First-principles data

r2SCAN+rVV10, harmonic predicts that Al2CuNaTe4 (No. 121) (element: Cu) has an RMS displacement of Cu along one axis at 298 K (r2SCAN+rVV10) of 0.153 Å.